[PBEsol] hexagonal WCoP2 [P6_3/mmc]: density of states within about 0.4 eV of the Fermi level = 0.402 states/eV per atom
[BEEF-vdW] monoclinic Mo2V2Si7Ge [Cm]: density of states within about 0.4 eV of the Fermi level = 0.332 states/eV per atom, energy of mixing from VMoGe4 and VMoSi4 in the Cmme structure = 11.98 meV/atom
[r2SCAN] trigonal Tl3ClBr2 [P-3m1]: volume = 35.9 Å³/atom
[SCAN] tetragonal Zn2SiO4 (1 0 1) surface [I-42m], 12.1 Å thick (remark: doubtful: it includes the strain energy of another functional's geometry): surface energy = 0.79 J/m2
[PBEsol] monoclinic Bi2AgS3F (0 1 0) surface [P2_1/m], 9.8 Å thick: electron affinity = 3.81 eV
[PBEsol] hcp Ru [P63/mmc], (10-11) surface, 4.1 Å film: density of states within about 0.2 eV of the Fermi level = 1.123 states/eV per atom
[PBEsol] Cd3ZnS3Te [P3m1], Au substituting for Zn, 1 in 4 (remark: doubtful: the moment doesn't fit the electron count, so bands are partly filled on this k-mesh): net spin moment of the cell = 0.545 μB, largest spin moment on one atom = 0.093 μB
[PBEsol] tetragonal Au2NpSi2 [I4/mmm], neutral Si antisite on the Au site, relative to the pure elements, supercell of 25 atoms: defect formation energy = 0.98 eV
[r2SCAN] SrPd2Ga3 [P6/mmm], neutral Ga vacancy, 36-atom cell, from the pure elements: defect formation energy = 1.29 eV
[r2SCAN] tetragonal In2ScYN4 (1 0 0) surface [I-4m2], 4.7 Å thick: surface energy = 0.97 J/m2
[HSE06] tetragonal Li2KSbSe4 [I-42m], substitutional Br on the Se site, substitution level 1/16 (remark: doubtful: it includes the strain energy of another functional's geometry): substitution energy = -0.16 eV
[HISS] V5Ru6Zn [Cmmm]: calculated band gap = 0.00 eV
[vdW-DF2] orthorhombic TiGe (0 0 1) surface [Cmcm], 16.5 Å thick (remark: doubtful: it includes the strain energy of another functional's geometry): surface energy = 0.95 J/m2
[LAK] ZrTiSe4 [P2/m] (remark: doubtful: it includes the strain energy of another functional's geometry): energy of mixing from TiSe2 and ZrSe2 in the P-3m1 structure = 17.60 meV/atom
[vdW-DF3-opt2] ZrPd2In [P4/mmm], (110) surface, 9.6 Å film: calculated band gap = 0.00 eV; vs experiment: bulk ZrPd2In (Heusler, Fm-3m): band gap 0 eV (a metal, no gap)
[TM] MgB4 [Pnma], Bi substituting for Mg, 1 in 8 (remark: doubtful: it includes the strain energy of another functional's geometry): substitution energy = 4.17 eV